Formula & Space group & Theory & Remark & Result \\
\hline
ZnS (110) [F$\bar{4}$3m] covered by Li$_{3}$P (0001) [P6$_{3}$/mmc] & - & r2SCAN+rVV10 & - & work of separation 0.663 J m-2; shortest film–substrate distance 2.24 Å; interface dipole potential -1.89 eV \\
Te(10-10)/Cu2ZnGeS4(110) heterostructure & - & r2SCAN+rVV10 with HSE06 band edges & - & valence band offset E$_{v}$(Te) − E$_{v}$(Cu$_{2}$ZnGeS$_{4}$) 0.688 eV; conduction band offset E$_{c}$(Te) − E$_{c}$(Cu$_{2}$ZnGeS$_{4}$) -0.562 eV \\
ZnSnP$_{2}$ (110) [I$\bar{4}$2d] covered by SrTiO$_{3}$ (100) [Pm$\bar{3}$m], coincidence cell 4 & - & r2SCAN+rVV10 & - & work of separation 0.785 J m-2; shortest film–substrate distance 1.99 Å; interface dipole potential -2.17 eV \\
ZrGe$_{2}$/InGaP$_{2}$ (001) & - & r2SCAN & - & γ$_{int}$ -0.0105 J m-2 \\
GaAs (111)A [F$\bar{4}$3m] covered by PbF$_{2}$ (111) [Fm$\bar{3}$m], coincidence cell 3 & - & r2SCAN+rVV10 & - & work of separation 0.658 J m-2; shortest film–substrate distance 2.12 Å; interface dipole potential -0.568 eV \\
Fm-3m Pd(111) on F-43m LiAlGe(110) & - & r2SCAN+rVV10 & this method failed a lab check: work of separation & work of separation 3.26 J m-2 \\
I4/mmm ZrAl3(001) on I-42d ZnSnAs2(110) & - & r2SCAN+rVV10 with HSE06 band edges & this method failed a lab check: a barrier's change between two metals on one substrate & n-SBH 0.178 eV; p-SBH 0.466 eV \\
Bi$_{2}$Al$_{4}$O$_{9}$ (010) [Pbam] covered by Mo (110) [Im$\bar{3}$m], coincidence cell 2 & - & r2SCAN+rVV10 & - & shortest film–substrate distance 2.07 Å; interface dipole potential 0.875 eV \\
Mg$_{2}$Sn (111) [Fm$\bar{3}$m] covered by MoP (10$\bar{1}$1) [P$\bar{6}$m2] & - & r2SCAN+rVV10 & - & shortest film–substrate distance 2.51 Å; interface dipole potential 1.24 eV \\
YCuS$_{2}$ (100) [Pnma] contacted by NbN (100) [Fm$\bar{3}$m] & - & r2SCAN+rVV10 with HSE06 band edges & this method failed a lab check: a barrier's change between two metals on one substrate & n-SBH 0.676 eV; p-SBH 1.98 eV \\
Pd(001) on GeO2(110) (rutile structure) & - & r2SCAN+rVV10 & - & vertical distance across the interface 1.59 Å \\
AgGaTe2 & I-42d & r2SCAN & - & shear modulus G 18 GPa; tensile modulus 47 GPa \\
ZnCN$_{2}$ (110) [I$\bar{4}$2d] covered by Au (111) [Fm$\bar{3}$m] & - & r2SCAN+rVV10 & this method failed a lab check: work of separation & work of separation 0.693 J m-2 \\
Pm-3m NdZn(110) on P63/mmc Ru(10-10), fit 4 & - & r2SCAN+rVV10 & - & work of separation 3.84 J m-2; shortest film–substrate distance 2.45 Å; contact potential V$_{c}$ -1.44 eV \\
CuGaS$_{2}$ (101) [I$\bar{4}$2d] covered by ThO$_{2}$ (110) [Fm$\bar{3}$m] & - & r2SCAN+rVV10 & - & work of separation 0.941 J m-2; shortest film–substrate distance 1.82 Å; interface dipole potential -2.11 eV \\
Fm-3m NaCl(100) on Pnnm CaCl2(010) & - & r2SCAN+rVV10 & - & work of separation 0.210 J m-2; shortest film–substrate distance 2.68 Å; interface dipole potential -1.75 eV \\
Fm-3m HfN(100) on P2/c InNbO4(010) & - & r2SCAN+rVV10 & this method failed a lab check: work of separation & work of separation 2.52 J m-2 \\
BiOCl (001) [P4/nmm] covered by ZnSe (100) [F$\bar{4}$3m] & - & r2SCAN+rVV10 & - & work of separation 0.446 J m-2; shortest film–substrate distance 2.82 Å; interface dipole potential 0.276 eV \\
HfO$_{2}$ (010) [Pbca] on SiO$_{2}$ (10$\bar{1}$0) [P3$_{2}$21] & - & r2SCAN+rVV10 with HSE06 band edges & - & valence band offset E$_{v}$(HfO$_{2}$) − E$_{v}$(SiO$_{2}$) 0.515 eV; conduction band offset E$_{c}$(HfO$_{2}$) − E$_{c}$(SiO$_{2}$) -1.34 eV \\
Cr$_{3}$Ge/Ge (001) & - & r2SCAN & - & γ$_{int}$ 1.78 J m-2 \\
Bi$_{2}$Se$_{3}$ (0001) [R$\bar{3}$m] contacted by Sc$_{5}$Ge$_{3}$ (0001) [P6$_{3}$/mcm] & - & r2SCAN+rVV10 with HSE06 band edges & this method failed a lab check: a barrier's change between two metals on one substrate & p-SBH 0.771 eV \\
BaHBr (001) [P4/nmm] on AgInSe$_{2}$ (101) [I$\bar{4}$2d] & - & r2SCAN+rVV10 with HSE06 band edges & - & valence band offset E$_{v}$(BaHBr) − E$_{v}$(AgInSe$_{2}$) -0.588 eV; conduction band offset E$_{c}$(BaHBr) − E$_{c}$(AgInSe$_{2}$) 2.61 eV \\
YRh$_{2}$ (111) [Fd$\bar{3}$m] covered by LaRh$_{2}$ (111) [Fd$\bar{3}$m] & - & r2SCAN+rVV10 & - & work of separation 3.99 J m-2; shortest film–substrate distance 2.67 Å; contact potential V$_{c}$ 0.624 eV \\
Ta$_{2}$O$_{5}$ (110) [C2/c] covered by PtSe$_{2}$ (0001) [P$\bar{3}$m1], coincidence cell 2 & - & r2SCAN+rVV10 & this method failed a lab check: work of separation & work of separation 0.497 J m-2 \\